{"formula": "chalcopyrite CdSiAs2", "sg": "I-42d", "xc": "HSE06 with spin-orbit coupling where it matters, averaged at 300 K", "average hole effective mass (HSE06) [m₀]": 0.30}
{"formula": "tetragonal SrS3", "sg": "No. 113", "xc": "HSE06 with spin-orbit coupling where it matters, averaged at 300 K, over all directions", "average hole effective mass (HSE06) [m₀]": 2.40}
{"formula": "tetragonal BaZnAsF", "sg": "No. 129", "xc": "HSE06 with spin-orbit coupling where it matters, averaged at 300 K, over all directions", "average hole effective mass (HSE06) [m₀]": 0.55}
{"formula": "chalcopyrite MgGeAs2", "xc": "HSE06 with spin-orbit coupling where it matters, averaged at 300 K, over all directions", "average hole effective mass (HSE06) [m₀]": 0.33}